Computed values

Q: What does GGA-PBEsol give for a free-standing 1.39 nm thick (0001) film of Co [P63/mmc] (7 atomic layers, 300 K, current along [1-100]) (remark: not checked against measurements)?
A: The ballistic-limit G/W is 20.7 G₀/nm, the G$_{ballistic}$/A is 1.16 ×10¹⁵ S/m², the ballistic conductance per area normalized to the bulk value is 1.06, the electrical conductivity normalized to the bulk value for the same constant relaxation time is 1.09 and the ratio of majority-spin to total ballistic conductance is 42 %.

Task: estimate the PBEsol on rescaled r2SCAN geometries result for a freestanding 0.8 nm thick membrane with (0001) surface orientation, made of molybdenum monophosphide (MoP) [P$\bar{6}$m2, hexagonal] (5 atomic layers, both faces Mo-terminated, with 5.5 N atoms/nm² adsorbed in an ordered layer on the top face, 300 K, current along [11-20]) (remark: not checked against measurements).
Answer: ballistic-limit G/W 4.37 G₀/nm, G$_{ballistic}$/A 0.429 ×10¹⁵ S/m², ballistic conductance per area normalized to the bulk value 0.683 and electrical conductivity normalized to the bulk value for the same constant relaxation time 0.251